First-principles data

LDA predicts that indium aluminum oxide (InAlO3) (R32) has an electron band mass of 0.27 m₀.

LDA gives GaAl4As5 (I-4m2) (remark: doubtful) an electron band mass of 0.32 m₀.

r²SCAN gives MgTl2SiS4 (I-42m) an electron band mass of 0.30 m₀.

HISS gives MgCdHg2S4 (I-42m) an electron band mass of 0.18 m₀.